Computed values

crystal	system	method	remark	nuclear quadrupole coupling constant C_Q of ¹⁷O [MHz]
amorphous InGaZnO$_4$ with a low mass density of 5.53 g cm⁻³	O atom (bonded to 3 Ga at 1.88 to 1.93 Å), melt-quench model no. 7, without defects	LAK on r²SCAN geometries	such values missed their lab check; a learned potential made the glass	4.72